Computed values

Within DFT-HSE06, the C-type Sc$_{2}$O$_{3}$ (110) surface (outermost layer ScO$_{2}$, subsurface Sc$_{2}$O$_{2}$, from the bulk band edges) is found to have an ionization potential of 6.6 eV. The (11-1) surface of Na3BS3 [C2/c] (ending in S over Na, from the bulk band edges) was studied in DFT-r2SCAN, where its ionization potential equals 5.0 eV. Within DFT-HSE06, a (1 0 0)-oriented Ba3Er2Cu2PtO10 surface [#12] (terminated by ErO2 over O, from the bulk band edges) (remark: 4f levels left out) is found to have an ionization potential of 4.5 eV. Within DFT-HSE06, the Sr$_{3}$AlO$_{4}$F (100) surface [I4/mcm] (outermost layer Sr, subsurface 2 O, from the bulk band edges) is found to have an ionization potential of 4.9 eV. The (010) surface of CsB9H14 [P-1] (ending in H over BH2, from the bulk band edges) was studied in DFT-HSE06, where its ionization potential equals 6.2 eV. the CaZrSiO$_{5}$ (100) surface [C2/c] (outermost layer O, subsurface O and CaZrSiO, from the bulk band edges) was studied in DFT-HSE06, where its ionization potential equals 8.1 eV. Within DFT-HSE06, the CaAgSb (10$\bar{1}$0) surface [P6$_{3}$mc] (outermost layer AgSb, subsurface 2 Ca, from the bulk band edges) is found to have an ionization potential of 4.2 eV. Within DFT-HSE06, the Y$_{2}$As$_{4}$O$_{9}$ (010) surface [P$\bar{1}$] (outermost layer YO, subsurface AsO, from the bulk band edges) is found to have an ionization potential of 6.4 eV. Within DFT-r2SCAN, the Cu$_{6}$Fe$_{2}$SnS$_{8}$ (100) surface [P$\bar{4}$m2] (outermost layer Cu$_{2}$S$_{2}$, subsurface CuFe$_{2}$S$_{2}$, from the bulk band edges) is found to have an ionization potential of 5.8 eV. Within DFT-HSE06, the (110) surface of sulvanite-type copper tantalum telluride (a half layer of Cu2Te2 termination above CuTaTe2, from the bulk band edges) is found to have an ionization potential of 4.8 eV. The (110) surface of Cs2KCoF6 [Immm] (ending in F over 2 Cs, from the bulk band edges) was studied in r²SCAN+U, where its ionization potential equals 6.4 eV. Within DFT-HSE06, the Mg(BF$_{4}$)F (010) surface [C2/c] (outermost layer 2 F, subsurface B, from the bulk band edges) is found to have an ionization potential of 11.6 eV. Within DFT-r2SCAN, the Mg$_{2}$C$_{3}$ (010) surface [C2/m] (outermost layer Mg$_{2}$C$_{3}$, subsurface Mg$_{2}$C$_{3}$, from the bulk band edges) is found to have an ionization potential of 4.2 eV. the BiScO$_{3}$ (10$\bar{1}$0) surface [R3c] (outermost layer O, subsurface O and BiSc, from the bulk band edges) was studied in DFT-HSE06, where its ionization potential equals 6.5 eV. Within DFT-r2SCAN, the (01-15) surface of Ba2CaC6O6N6 [R-3] (ending in O over O and N, from the bulk band edges) is found to have an ionization potential of 6.6 eV. Within DFT-HSE06, the KIrF$_{6}$ (01$\bar{1}$2) surface [R$\bar{3}$] (outermost layer F, subsurface F, from the bulk band edges) is found to have an ionization potential of 8.6 eV.